## low-cristobalite SiO2(101) with 4.9 NH2 per square nanometre, etch step (*O)SiF3 + HF(g) + H2O(g) → *OH + H2O(g) + SiF4(g) (HF breaking the last Si-O back bond, with H2O as the proton's relay; once the site has reacted with 2 HF), A_cell = 1.63 nm²
rev-vdW-DF2//r2SCAN+rVV10 results
remark: not checked against measurements; a proton is already shared or passed in the adsorbed state; the surface is metastable, as it has a lower form
co-adsorption energy of both molecules before reaction (negative if bound): -1.27 eV